Computed values

Calculations on a vacancy of Si next to a vacancy of Si in diamond cubic Si (Fd-3m) (charge -1, spin 1/2, about Cs symmetry, nucleus: Si with 4 Si at 2.36 Å, 9.69 Å from the atom with the most spin) with PBEsol on HSE06 geometries (remark: the ground state is unsure; may not be the lowest state of this charge; another electronic state than HSE06's; may be spin-contaminated; not the lowest state that a search found; the isotropic part lacks core polarization) yield a ²⁹Si Fermi contact term of 0.80 MHz and a ²⁹Si anisotropic hyperfine parameter b (with A∥ = a + 2b) of 0.18 MHz.